formula & symmetry & case & theory & remark & result \\
\hline
Co(CO)₂ adsorbed on the mixed aluminum/cobalt-terminated (110) face of CoAl already covered with 6.6 CO species per square nanometer & - & A = 0.91 nm² & RPBE//rev-vdW-DF2 & the same calculation in rev-vdW-DF2 missed its lab check on clean surfaces; the program warned about an electronic state; the layer rearranges into a higher form than its reference, and a lower one may exist & formation energy ΔE_f with respect to solid cobalt and gaseous CH₄, H₂O and H₂ 4.48 eV \\
breaking of the Hf-O bond in a cluster model of HfO₂, Hf(OH)₂F-OHf(OH)₃, on reaction with H₃PO₄ in the aqueous phase & - & explicit solvation by 3 extra H2O, etchant conc. 1 M, alternate mechanism to the lowest found, via initial addition of the new ligand to the metal & r²SCAN-D4/SMD//B3LYP-D4 & this method missed its lab check; the metal has fewer neighbors than in many solids, so may react far more easily than its film; the metal may hold too few waters; ωB97M-V's barriers on metals are below measured ones; forms with a further bridge, which can be much lower, were left out & overall free-energy barrier ΔG‡ (25 °C, largest climb from the reactants or any earlier minimum) 46.9 kJ mol⁻¹ \\
alpha-quartz SiO₂ & P3₂21 & C substitutional on Si neighboring a vacant O site, overall spin moment 0 μB when the defect charge is 0, 1 μB when it is -1, metastable arrangement when it is 0 & DD-r²SCAN & it has rearranged away from the named sites; such barriers missed their lab check, and real ones can be far lower & classical activation energy for electron capture at charge 0, from the CC diagram 0.65 eV; Marcus activation energy for electron capture by the defect in charge state 0 0.62 eV \\
antipolar Pbca phase of ZrO₂ with 6.25% Sn substitution on the cation sublattice & - & coherent with the (111) plane of the polar phase at +2% biaxial strain, in its own most stable orientation, one SQS supercell (Zr₃₀Sn₂O₆₄) & r²SCAN+rVV10 & not checked against measurements & computed bandgap energy (counting any defect levels) 3.99 eV \\
bare wurtzite ZnO(10-10) & - & band of the antisymmetric Hf-O stretch of O bonded to Hf and three Zn (mixed with the Zn-O stretch of O bonded to Hf and three Zn; one mode per cell) at the reacting site after the step HfCl4 → HfCl3* + Cl*, 1.3 nm² cell & rev-vdW-DF2 & the product may have lower forms & average length of the bonds undergoing the stretching vibration 2.026 angstrom \\
the gas-phase oxidative addition Mo(C6H6)(CO)2 + HCl → MoH(C6H6)Cl(CO)2 & - & - & transition-state theory with Eckart tunneling on PBE0-D3(BJ)//ωB97X-D3(BJ) & the same calculation in ωB97M-V missed its lab check on rates; in ωB97M-V at 300 °C it's limited by collisions, so only an upper bound; part of the path wasn't followed, so the barrier may be higher; overstated, as the saddle lies below the reactants; may be far slower at low pressure & log10(k_∞/cm³ molecule⁻¹ s⁻¹) at 100 °C -9.4; log10(k_∞/cm³ molecule⁻¹ s⁻¹) at 200 °C -9.4; log10(k_∞/cm³ molecule⁻¹ s⁻¹) at 300 °C -9.3; log10(k_∞/cm³ molecule⁻¹ s⁻¹) at 400 °C -9.3 \\
C_O-H complex near the a-Al₂O₃/a-InGaZnO₄ interface & - & 2.8 angstroms inside the InGaZnO₄ (amorphous) from interface 1 & HISS & one site in one model; includes a wider rearrangement of the stack; an unsure charge correction; the passivant doesn't stay bonded at the defect; its depth differs with its charge; not checked against measurements & defect passivation energy, H₂ molecule reference, mid-gap Fermi level of amorphous InGaZnO₄ (negative = energy released) -1.81 eV \\
Ta(110) (clean surface) & - & surface Ta atom (bonded to 10 Ta, and to 3 O of the adsorbate; 0.3 Å above the adsorbate-free surface's top heavy atom) beside reacted RuO4 (split into ORu (on Ta) and 3 × O (on Ta)), 0.81 nm⁻² coverage & PBEsol ΔSCF on r²SCAN+rVV10 geometries & its lab check passed, but had no case like this; other products may be lower & E_B(Ta 4f7/2) (E_F = 0, calibrated to one experimental line) 23.23 eV; Ta 4f7/2 relative binding energy (substrate line set to zero) 1.66 eV \\
dissociation of adsorbed Ir(CH₂CHCH₂)₃ into adsorbed Ir(CH₂CHCH₂)₂(CH₂CHCH) and H on NH-precovered Ir(111) (3.7 NH per nm²) & - & A = 1.61 nm² & optB88-vdW//rev-vdW-DF2 & the same calculation in rev-vdW-DF2 missed its lab check on clean surfaces' barriers; the layer rearranges into a lower form than its reference; counts from the reactant's rearranged layer; the top may be too high, as its layer is in a higher form than the reactant's; the search may have missed a lower arrangement of the layer; the barrier may be far too high, as the top wasn't joined to the reactant; the barrier may be too low, as DFT didn't follow the whole path; no saddle, as the path falls straight to the products & maximum energy along the proposed reaction path, relative to the adsorbed reactant 0.82 eV \\
third transition state in the aqueous cleavage of the In-P bond of In(OH)2(H2O)-PH2 (a cluster model of InP) by acetic acid & - & 3 further explicit waters, etchant at 1 mol/L, a path on which the metal first binds the new group; at this point: H transfer & B3LYP-D4/C-PCM & - & In–P distance to the leaving group 2.578 angstrom; magnitude of the imaginary wavenumber 1200 cm⁻¹ \\
pristine AlN(101̄0) & - & ordered monolayer of the carboxylic acid C13H10O2 (R-COOH → RCOO* + H*, R = biphenyl-4-yl, H* on a surface anion) & r²SCAN+rVV10 on rev-vdW-DF2 geometries & this kind of calculation missed its lab check & grafting density giving the lowest per-molecule energy (of 2.59, 3.24 and 4.32) 3.24 molecules/nm² \\
interstitial C near the interface of Al2O3 on 4H-SiC(0001) & - & 1.0 Å into the amorphous Al2O3 from interface 1, the Si face, (0001), of 4H-SiC against Al2O3, bonded to 1 O + 1 Si at charge +2, bonded to 1 Al + 1 H + 1 O + 1 Si at charge -2 & HSE06 & one site in one model; the defect moves or rebonds away from this site & total spin moment in charge state -2 0.00 Bohr magnetons; length of the shortest bond formed by the C atom, with H, charge state -2 1.103 angstrom; IAO charge of the C atom, charge state -2 -0.58 e \\
monoclinic HfO₂ & - & Sr substitutional on Hf neighboring a W substitutional on Hf, charge +1, spin 1/2, about C1 symmetry, nucleus: Hf with 7 O at 2.01 to 2.49 Å, 2.03 Å from the atom with the most spin & DD-PBE0 on HSE06 geometries & this charge is never the stable one & Voronoi atomic spin population ρ -0.015 electrons \\
InGaZnO₄ & P2/m & Sn substitutional on Ga neighboring interstitial F, ordered-cation model, N↑ − N↓ equivalent to 1 μB at q = +1 and 0 μB at q = 0 & HSE06 + one-dimensional multiphonon theory & one vibration describes it poorly; from an extrapolated curve; other routes probably dominate; such values missed their lab check badly, and real capture can be far faster & direct multiphonon hole capture cross-section at room temperature, charge state 0 9.5e-19 cm²; direct multiphonon hole capture cross-section at 150 K, charge state 0 1.2e-19 cm²; direct multiphonon hole capture cross-section at 450 K, charge state 0 2.3e-18 cm²; C_p (300 K, direct multiphonon capture, defect charge q = 0 before capture) 7.7e-12 cm³/s; thermal activation energy of σ_p near 300 K, hole capture by the defect in charge state 0 0.07 eV \\
rhombohedral BaTiO3 & R3m & Rh on Ti's site & HSE06 & - & closest rhodium–oxygen distance, charge state -1 2.06 angstrom; rhodium displacement from the lattice site in the -1 charge state 0.16 angstrom; closest rhodium–oxygen distance, charge state -2 2.10 angstrom; rhodium displacement from the lattice site in the -2 charge state 0.15 angstrom; closest rhodium–oxygen distance, charge state -3 2.24 angstrom; rhodium displacement from the lattice site in the -3 charge state 0.14 angstrom \\
In-Ga-Zn oxide (amorphous, 1:1:4 metal atomic ratio) & - & O atom (bonded to 1 In, 1 Ga and 1 Zn; 2.70 Å from the defect) at an O vacancy holding two H (charge 0; as two H on metals; the missing O was bonded to 1 In, 1 Ga and 2 Zn; nearest metals Ga at 1.8 Å, Zn at 2.1 Å, In at 2.4 Å, Zn at 2.6 Å and Ga at 3.3 Å) & r2SCAN & such values missed their lab check; a learned potential made the glass & ¹⁷O C_Q 4.13 MHz; EFG asymmetry parameter η 0.48 \\
gaseous RhCp(CO)(NCMe) & - & name: (acetonitrile)(carbonyl)(cyclopentadienyl)rhodium & G0W0@ωB97X-D3(BJ)//ωB97X-D3(BJ) & not checked against measurements & binding energy of occupied level 1 counted down from the HOMO, degenerate levels counted once 6.2 eV; binding energy of occupied level 2 counted down from the HOMO, degenerate levels counted once 7.2 eV; binding energy of occupied level 3 counted down from the HOMO, degenerate levels counted once 7.9 eV; binding energy of occupied level 4 counted down from the HOMO, degenerate levels counted once 8.6 eV; binding energy of occupied level 5 counted down from the HOMO, degenerate levels counted once 9.0 eV; binding energy of occupied level 6 counted down from the HOMO, degenerate levels counted once 9.5 eV \\
hydroxylated α-Al2O3(0001), with 15.3 bridging OH per nm² & - & surface O atom (bonded to H and Al, and to Ta of the adsorbate; donating 2 H bonds to O; 0.3 Å above the adsorbate-free surface's top heavy atom) beside intact adsorbed Ta(OEt)5, coverage 0.73 per nm² & PBEsol ΔSCF on r²SCAN+rVV10 geometries & its lab check passed, but had no case like this & BE(O 1s) relative to E_vac of the surface prior to adsorption (single-line experimental calibration) 536.02 eV; O 1s relative binding energy (substrate line set to zero) 1.68 eV \\
In-Ga-Zn oxide (amorphous, 1:4:1 metal atomic ratio) & - & In atom (bonded to 6 O; 3.99 Å from the defect) at interstitial H (charge -1; as a hydroxyl; nearest metals Ga at 2.4 Å, Ga at 2.5 Å, In at 2.5 Å, Ga at 3.3 Å and Ga at 3.5 Å) & r2SCAN & not checked against measurements; a learned potential made the glass; the structure isn't a minimum in HSE06; metals trap two of the electrons, and in HSE06 such forms are almost never as stable as charge +1; includes a lasting rearrangement of the glass; without the cell's charged background, about 0.2 eV higher per unit of positive charge; with the core hole its sign may differ & In 1s binding energy shift in the initial-state approximation, relative to the In mean in the pristine film -0.28 eV; change in the atom's initial-state In 1s binding energy on introducing the defect -0.07 eV \\
surface dissociation step SiF₂I* + * → SiFI* + F* on Si/Ti-terminated Ti₅Si₃(0001) & - & - & harmonic transition-state theory on RPBE//rev-vdW-DF2 & the program warned about an electronic state; the barrier may be too low, as DFT didn't follow the whole path & log10 of the forward rate coefficient in s⁻¹ at 200 °C 8.0; log10 of the forward rate coefficient in s⁻¹ at 300 °C 8.8; log10 of the forward rate coefficient in s⁻¹ at 400 °C 9.5; log10(k_rev/s⁻¹) at 300 °C, per site at unit coverages 2.1 \\
w-ZnO with 8.33% Al and 4.17% compensating vacancies on the cation sublattice & - & stress-free, single Zn₄₂Al₄O₄₈ special quasirandom structure, collective polarization reversal through the hexagonal-BN-like intermediate & LDA & - & spontaneous polarization P_s (half the switched charge along c) 87.8 μC cm⁻² \\
hydroxylated hexagonal La2O3(0001), with 10.0 OH per nm² & - & surface O atom (bonded to 3 La, and to Hf of the adsorbate; 1.0 Å below the adsorbate-free surface's top heavy atom) beside the adsorbed product of the step O-Hf(C5H5)(NMe2)2* + H2O → O-Hf(C5H5)(NMe2)(OH)* + HNMe2 (earlier: HfCp(NMe2)3 binds at O-H and loses NMe2 as HNMe2), coverage 0.83 per nm² & r²SCAN+rVV10 & one of several forms of this termination; the surface is metastable, as it has a lower form; the product may have lower forms & distance from O to its nearest bonded La neighbour 2.44 angstrom; maximum bond distance r_max(O–La) 2.53 angstrom; length of the O-Hf bond to the adsorbed species 2.01 angstrom \\
indium gallium oxide (amorphous, 2 In per 1 Ga) & - & O atom (bonded to 1 In and 2 Ga; 3.35 Å from the defect) at interstitial H (charge +1; as a hydroxyl; nearest metals Ga at 2.6 Å, In at 2.7 Å, In at 2.8 Å, In at 2.8 Å and Ga at 3.1 Å) & r2SCAN & such values missed their lab check; a learned potential made the glass & ¹⁷O C_Q 6.09 MHz; EFG asymmetry parameter η 0.48 \\
stack of two identically oriented MoSi₂N₄ monolayers in the AbBcBbA BcCaCcB arrangement & - & compressive normal stress of 8 GPa across the layers, letters run bottom to top, capital letters denote anions & HSE06 on r²SCAN+rVV10 geometries & not checked against measurements & average electrostatic potential at the top-layer atoms relative to the bottom-layer atoms 321.6 mV \\
gas-phase reaction Hf(MeCp)2(CH3)2 + SiH3OSiOSiH3 → Hf(Si(CH3)(OSiH3)2)(MeCp)2(CH3) & - & second reactant: a molecular model of a twofold Si, which is a silylene; surface modeled: silica & r²SCAN-D4//ωB97X-D3(BJ) & not checked against measurements & enthalpy of reaction at 298 K -179.9 kJ mol⁻¹ \\
IrAl & Pm-3m & interstitial Ar, most stable site, Ar next to 4 Al and 2 Ir, Ar taken from Ar gas & r²SCAN+rVV10 on rescaled r²SCAN geometries & not checked against measurements; the real crystal is probably full of vacancies, unlike this ideal one; the small cell strains the interstitial, raising its energy & energy of solution ΔE_sol (ZPE not included) 14.98 eV; impurity solution energy after r2SCAN zero-point correction 15.04 eV \\
tetragonal rutile SnO₂ & - & In substitutional on Sn neighboring a N substitutional on O, lowest-energy configuration for each charge state & r2SCAN & the pair may not be bound; the supercell may bias an open shell's anisotropy; not checked against measurements & rate of change of the formation energy with equibiaxial tensile strain in (001), charge -1, Fermi level at the top of the valence band -117 meV/%; rate of change of formation energy with axial tensile strain, stress applied along [100] only, charge -1, electron chemical potential at the valence band maximum -24 meV/% \\
indium gallium oxide (amorphous, 1 In per 2 Ga) & - & Ga atom (bonded to 5 O at 1.84 to 2.02 Å), defect-free, melt-quenched sample 5 & LAK on r²SCAN geometries & such values missed their lab check; a learned potential made the glass & ⁷¹Ga quadrupole coupling constant (C_Q) -9.4 MHz \\
F dopant at the O site of amorphous Ga-Zn-O with cation ratio Ga:Zn = 2:1 & - & at an O site with original bond lengths of 1.81 and 1.88 Å (Ga–O) and 1.99 Å (Zn–O) & HISS & a learned potential made the glass; not checked against measurements; one site in one model; one of its charges may have a lower form; includes a lasting rearrangement of the glass & E_CBM - E(+1/-1) 0.18 eV \\
β-Si3N4(0001) with 6.0 Cl and 6.0 NH per nm² & - & etch step (*N)SiCl3 + HF(g) → *NH + SiCl3F(g) (HF breaking the last Si-N back bond; once the site has reacted with 2 HCl), 1.50 nm² cell & r²SCAN+rVV10 & includes the strain of a crowded layer & ZPE correction to the activation energy from the adsorbed state -0.06 eV; zero-point correction to the barrier measured from the separated reactants 0.00 eV; zero-point vibrational energy (ZPVE) correction to the pre-reaction adsorption energy 0.06 eV; ZPE(separated products) − ZPE(separated reactants) 0.10 eV \\
[Mn(SO₄)(OH)(H₂O)₄]⁻ in aqueous solution & - & distorted octahedral, sextet, ligand bound by 1 sulfuryl O; ligand, in any protonation state: sulfate & B3LYP-D4/C-PCM with no outer waters & - & Mn–sulfuryl O bond length 2.144 angstrom; Mn–O(hydroxo) bond length 2.051 angstrom; minimum Mn–O(H2O) bond distance 2.252 angstrom; longest Mn–O(aqua) distance 2.472 angstrom \\
alpha-SnO & - & vacant O site, spin state with total moment 1 μB for defect charge +1 and 0 μB for defect charge 0 & HSE06 & one charge is never the lowest (negative U); from an extrapolated curve; such barriers missed their lab check, and real ones can be far lower & Marcus activation energy for electron capture by the defect in charge state +1 0.00 eV; hole capture barrier from Marcus theory (initial charge state 0) 0.04 eV \\